Simulation summary

compound  case  theory  remark  vertical ionization energy [eV]  AIE [eV]  electron affinity E(optimized neutral) − E(optimized anion) [eV]
gaseous Ru(allyl)2  name: bis(allyl)ruthenium  CCSD(T)//ωB97X-D3(BJ)  not checked against measurements; a ground state's spin is unsure  7.12  6.65  1.17